r²SCAN+rVV10 run on freestanding HfO2 membrane with (101) faces and 16 cation layers, derived from the polar oIII polymorph (Pca2_1), polar axis c, bare, faces named by its polarization as cut (remark: not checked against measurements; the film left that phase as it relaxed, and what it became depends on the search; the phase may yet survive in DFT; a lower form may have been missed) finished: mean bond length of oxygen with 2 cation neighbours on the negatively polarised face = 2.00 Å, average Bader charge of 2-fold cation-coordinated oxygen at the negatively polarized surface = -1.26 e, mean bond length of oxygen with 3 cation neighbours on the negatively polarised face = 2.10 Å, average Bader charge of 3-fold cation-coordinated oxygen at the negatively polarized surface = -1.31 e
r²SCAN+rVV10 run on free-standing (001) slab of tetragonal (P42/nmc) ZrO2 with 2 cation layers, indexed on a 3.6 × 3.6 × 5.2 Å cell, in-plane lattice relaxed, with areas as cut, bare (remark: not checked against measurements) finished: average bond length of 2-fold coordinated surface O = 1.96 Å, average Bader charge of 2-fold coordinated surface O = -1.23 e, average bond length of 4-fold coordinated surface O = 2.23 Å, average Bader charge of 4-fold coordinated surface O = -1.38 e
r²SCAN+rVV10 run on freestanding Hf0.5Zr0.5O2 membrane with (110) faces and 10 cation layers, derived from the polar oIII polymorph (Pca2_1), polar axis c, Hf and Zr in alternate planes, bare (remark: not checked against measurements) finished: average bond length of 2-fold coordinated surface O = 2.00 Å, average Bader charge of 2-fold coordinated surface O = -1.26 e, average bond length of 3-fold coordinated surface O = 2.11 Å, average Bader charge of 3-fold coordinated surface O = -1.31 e
r²SCAN+rVV10 run on a free-standing (100) film of 8 cation layers cut from α-PbO2-type (Pbcn) GeO2, indexed on a 4.3 × 5.3 × 4.8 Å cell, bare (remark: not checked against measurements) finished: average bond length of 2-fold coordinated surface O = 1.79 Å, average Bader charge of 2-fold coordinated surface O = -1.16 e, average bond length of 3-fold coordinated surface O = 1.89 Å, average Bader charge of 3-fold coordinated surface O = -1.29 e
r²SCAN+rVV10 run on free-standing (210)-cut slab of Pbca TiO2 (brookite) containing 3 layers of metal atoms, indexed on a 9.2 × 5.4 × 5.1 Å cell, bare (remark: not checked against measurements) finished: average bond length of 2-fold coordinated surface O = 1.82 Å, average Bader charge of 2-fold coordinated surface O = -1.03 e, average bond length of 3-fold coordinated surface O = 1.96 Å, average Bader charge of 3-fold coordinated surface O = -1.21 e